| compound | space group | system | theory | upper cut-off frequency enclosing 50% of the integrated spectral thermal conductivity κ(ω) [1/cm] | upper cut-off frequency enclosing 90% of the integrated spectral thermal conductivity κ(ω) [1/cm] |
|---|---|---|---|---|---|
| tetragonal Nb2FeNiSn2 | I-42d | 600 K | r2SCAN | 79 | 180 |